Relaxed structures from a DFT study of Cl on C's site next to P on C's site in SiC (P63mc); 4H polytype, on the C site with 4 Si at 1.88 to 1.90 Å and the C site with 4 Si at 1.89 Å

They can include metastable forms, forms that only their symmetry keeps from distorting, and reference structures, such as a clean host or a free molecule. Many lattices were held, and may come from another functional. Learned potentials proposed many of the starting structures, and made any amorphous part.

A supercell with the defect (78 C, 1 Cl, 1 P and 80 Si atoms), relaxed in r2SCAN:
160
Lattice="-6.1558 10.6622 0 7.6948 -2.6655 -10.0772 -12.3116 -5.3311 0" pbc="T T T"
Si 1.533 -2.634 -10.071
Si 0.025 -0.019 -10.07
Si 1.586 2.659 -10.067
Si 0.017 5.343 -10.056
Si -0.018 -5.31 -10.039
Si -6.202 0.011 -10.013
Si -3.067 -0.024 -10.038
Si -1.28 2.532 -9.962
Si -7.706 2.618 -10.012
Si -3.066 5.618 -9.967
Si -5.232 2.314 -9.81
C -6.154 -5.325 -8.2
C -3.07 -5.322 -8.207
C -7.711 -2.669 -8.21
C -4.604 -2.659 -8.208
C -1.52 -2.652 -8.209
C 1.54 -2.657 -8.184
C 4.616 -2.66 -8.196
C -9.241 -0.003 -8.185
C -3.07 0 -8.169
C 0.007 0.001 -8.182
C 3.07 0.002 -8.201
C -10.788 2.653 -8.21
C -1.512 2.659 -8.154
C 1.549 2.664 -8.179
C -6.155 5.339 -8.171
C 0.001 5.333 -8.178
C -3.072 5.358 -8.158
C -6.174 -0.056 -8.142
C -7.753 2.676 -8.141
C -4.593 2.68 -8.116
Si -4.599 -6.234 -7.604
Si -6.159 -3.526 -7.603
Si -3.059 -3.542 -7.592
Si 4.605 -0.886 -7.584
Si -6.193 1.757 -7.604
Si 3.086 1.773 -7.558
Si -0.002 7.117 -7.558
Si -0.002 -3.546 -7.549
Si -7.706 -0.906 -7.542
Si -4.625 -0.893 -7.546
Si -1.533 -0.891 -7.548
Si 1.541 -0.885 -7.55
Si -9.258 1.777 -7.542
Si -3.08 1.776 -7.539
Si 0.032 1.764 -7.524
Si -7.706 4.44 -7.545
Si -4.621 4.444 -7.542
Si 1.544 4.443 -7.547
Si -1.527 4.451 -7.541
Si -3.077 7.144 -7.529
C -7.713 -6.224 -5.711
C -9.237 -3.553 -5.661
C -6.178 -3.508 -5.731
C -3.024 -3.52 -5.728
C -10.777 -0.889 -5.655
C -7.71 -0.888 -5.654
C -4.615 -0.881 -5.673
C -1.532 -0.881 -5.657
C 1.538 -0.885 -5.659
C -12.316 1.777 -5.662
C -9.245 1.77 -5.653
C -6.172 1.772 -5.668
C -3.074 1.779 -5.655
C -10.748 4.404 -5.733
C -7.691 4.446 -5.672
C -4.616 4.448 -5.658
C -1.541 4.445 -5.659
C -6.148 7.113 -5.66
C -3.077 7.115 -5.65
C 0.005 1.779 -5.645
Si -6.117 -5.305 -5.252
Si -7.701 -2.657 -5.053
Si -4.597 -2.694 -5.08
Si -1.528 -2.658 -5.051
Si -6.155 0.003 -5.051
Si -10.772 2.66 -5.052
Si -7.694 2.67 -5.05
Si -4.633 2.658 -5.053
Si -9.254 5.366 -5.079
Si -10.77 -2.664 -5.027
Si -12.313 0.002 -5.033
Si -9.235 0.002 -5.034
Si -3.082 -0.001 -5.041
Si -0.001 0.001 -5.03
Si 3.078 0.004 -5.046
Si -13.846 2.672 -5.042
Si -1.542 2.667 -5.033
Si -6.16 5.332 -5.043
Si -3.083 5.33 -5.035
Si -4.618 8.001 -5.036
Si -10.562 6.342 -3.289
C -9.295 -5.333 -3.151
C -7.714 -2.621 -3.152
C -4.587 -2.52 -3.163
C -6.159 0.005 -3.152
C -3.068 0.03 -3.15
C -10.743 2.63 -3.15
C -7.69 2.662 -3.152
C -4.621 2.661 -3.157
C -1.536 2.675 -3.15
C -9.093 5.286 -3.161
C -6.124 5.331 -3.153
C -3.082 5.313 -3.153
C -4.621 7.996 -3.157
C -10.775 -2.664 -3.141
C -12.309 0.001 -3.146
C -9.229 0.003 -3.149
C -0.023 -0.002 -3.147
C -13.882 2.616 -3.149
P -12.372 5.298 -3.101
C -7.695 7.996 -3.145
Si -10.818 -4.446 -2.505
Si -12.312 -1.773 -2.516
Si -6.15 -1.756 -2.519
Si -9.247 -1.747 -2.515
Si -3.056 -1.727 -2.524
Si -13.872 0.85 -2.508
Si -10.752 0.864 -2.516
Si -7.687 0.894 -2.532
Si -4.62 0.891 -2.529
Si -1.542 0.905 -2.524
Si -15.407 3.546 -2.507
Si -9.21 3.549 -2.517
Si -3.085 3.544 -2.524
Si -6.152 3.554 -2.53
Si -7.639 6.213 -2.52
Si -4.605 6.218 -2.526
Si -6.156 8.883 -2.519
Si -7.927 -4.313 -2.419
Si -12.314 3.29 -2.417
C -10.788 -4.452 -0.617
C -12.307 -1.772 -0.629
C -9.232 -1.766 -0.624
C -6.166 -1.762 -0.612
C -13.861 0.877 -0.622
C -10.76 0.886 -0.626
C -7.692 0.891 -0.634
C -4.617 0.892 -0.629
C -1.535 0.902 -0.63
C -12.302 3.447 -0.586
C -15.429 3.531 -0.637
C -9.224 3.539 -0.611
C -3.081 3.548 -0.631
C -6.152 3.554 -0.629
Cl -10.76 6.224 -0.6
C -7.65 6.228 -0.612
C -4.607 6.217 -0.632
C -13.939 6.284 -0.59
C -9.207 8.916 -0.619
C -6.162 8.882 -0.628
Si -13.845 -2.654 -0.009
Si -10.772 -2.672 -0.007
Si -12.314 0.007 -0.008
Si -9.23 0.003 -0.003
Si -3.061 0.041 0
Si -0.004 -0.002 -0.008
Si -4.614 2.669 -0.008
Si -3.077 5.326 -0.01
Si -4.628 7.988 0
